Simulation summary

At the r2SCAN+rVV10 level, wurtzite GaN alloyed with Sc at 33.3% of the cation sites (cell and ions relaxed to zero stress, one Ga32Sc16N48 SQS cell, single ferroelectric domain) (remark: this method missed its lab check) shows a piezoelectric charge coefficient (d33) of 12.9 pm/V, a piezoelectric charge coefficient (d31) of -5.1 pm/V, a piezoelectric charge coefficient (d15) of -3.3 pm/V and a thin-film piezoelectric coefficient d33,f along c, substrate-clamped of 7.48 pm/V. According to PBEsol, Be-Ge co-doped wurtzite GaN with 8.33% Be and 8.33% Ge on the cation sites (cell and ions relaxed to zero stress, one Ga40Be4Ge4N48 SQS cell, single ferroelectric domain) (remark: the same calculation in r2SCAN+rVV10 missed its lab check) has a piezoelectric charge coefficient (d33) of 2.3 pm/V, a piezoelectric charge coefficient (d31) of -1.3 pm/V, a piezoelectric charge coefficient (d15) of -2.7 pm/V and a thin-film piezoelectric coefficient d33,f along c, substrate-clamped of 1.71 pm/V. According to HSE06, polar orthorhombic (Pca21) Hf0.5Zr0.5O2 with Sm on 18.8% of the cation sites and compensating vacancies on 4.69% of the O sites (stress-free, one quasi-random Hf13Zr13Sm6O61 cell, single domain, axis 1 the long one and 3 along the polarization as counted from fluorite) (remark: not checked against measurements; the polar phase is strongly distorted; a more distorted form of the stress-free polar phase is lower) has a piezoelectric charge coefficient (d33) of -1.1 pm/V, a piezoelectric charge coefficient (d31) of 0.2 pm/V, a piezoelectric charge coefficient (d32) of -1.0 pm/V, a piezoelectric charge coefficient (d15) of -0.7 pm/V, a piezoelectric charge coefficient (d24) of 9.5 pm/V and a thin-film piezoelectric coefficient d33,f along c, substrate-clamped of -1.39 pm/V. At the r²SCAN level, Mg-Zr co-doped wurtzite GaN with 4.17% Mg and 4.17% Zr on the cation sites (cell and ions relaxed to zero stress, one Ga44Mg2Zr2N48 SQS cell, single ferroelectric domain) (remark: the same calculation in r2SCAN+rVV10 missed its lab check) shows a piezoelectric charge coefficient (d33) of 3.4 pm/V, a piezoelectric charge coefficient (d31) of -1.7 pm/V, a piezoelectric charge coefficient (d15) of -3.1 pm/V and a thin-film piezoelectric coefficient d33,f along c, substrate-clamped of 2.51 pm/V.